Computed values

At the r2SCAN level, Ni9PdPt2 (space group P4/mmm) shows a total magnetic moment per atom of 0.7 μB per atom.
At the r2SCAN level, RhSn (space group P6/mmm) shows a reflectance at 450 nm of 47 %, a reflectance at 550 nm of 57 %, a reflectance at 633 nm of 64 % and a reflectance at 650 nm of 65 %.
At the r2SCAN level, CaLaAg4 (space group F-43m) shows an electronic DOS at the Fermi energy of 0.59 per eV per atom.
At the r2SCAN level, BaHf15O31 (space group P1) shows a m_e* of 6.70 mₑ.
At the r2SCAN level, Sc8SnS4 (space group I4/m) shows a Sc 3d PDOS at E_F (states/eV/Sc atom) of 0.56, a Sn 5s PDOS at E_F (states/eV/Sn atom) of 0.018, a Sn 5p PDOS at E_F (states/eV/Sn atom) of 0.18 and a S 3p PDOS at E_F (states/eV/S atom) of 0.037.
At the HSE06 level, Ca2ZrSnN4 (space group P2/m) shows a calculated E_g (direct) of 2.25 eV, a calculated band-gap energy (incl. SOC) of 2.14 eV and a calculated SOC-corrected minimum direct gap of 2.24 eV.
According to r2SCAN, Sc2TeS (space group R3m) has an average Bader volume per Sc atom of 11.9 Å³, an average Bader volume per Te atom of 34.7 Å³ and an average Bader volume per S atom of 26.0 Å³.
At the r2SCAN+U level, MgTi2VO6 (space group R3) shows a m_e* of 4.40 mₑ.